Simulation summary

r2SCAN gives tetragonal AgCuAl$_{2}$S$_{4}$(102) surface in I$\bar{4}$ a surface energy of 0.64 J/m².

r2SCAN predicts that the (110) surface of LuRu2Sn in Fm-3m has a surface energy of 1.65 J/m².

r²SCAN+U predicts that Cu2Co3O4 in Pca21 has a volume of 12.0 Å³ per atom.

r2SCAN gives triclinic BaSr$_{5}$As$_{3}$ in P$\bar{1}$ a formation energy of -1.10 eV per atom.

r²SCAN+rVV10 gives monoclinic SbAsTe$_{3}$ in C2/m a shear modulus of 17 GPa and a Young's modulus of 42 GPa.

HSE06 gives HgMn4Te4 in I4/mmm a volume of 34.7 Å³ per atom.

r2SCAN predicts that pyrite FeS$_{2}$ has a net magnetic moment of 0.00 μB per atom.

r²SCAN+rVV10 gives hexagonal CoNb$_{3}$S$_{6}$ in P6$_{3}$22 a net magnetic moment of 0.00 μB per atom.

G0W0 with the Bethe-Salpeter equation (from r²SCAN) predicts that orthorhombic ThNI in Pmmn (remark: estimated for the indirect exciton, with the direct one at 4.34 eV) has a calculated optical gap by G0W0 and the Bethe-Salpeter equation of 4.05 eV.

r²SCAN+rVV10 gives ZnPdGa2Te5 in P21/m a calculated band gap of 0.00 eV.

r2SCAN predicts that orthorhombic Mn$_{2}$FeGa in Cmcm has a density of 7.40 g/cm³, an energy above competing phases of 49 meV/atom, a cohesive energy of 3.60 eV/atom and a states at Fermi level of 0.64 per eV per atom.

HSE06 predicts that Be3P2 in P63/mmc has a calculated least direct gap of 2.72 eV.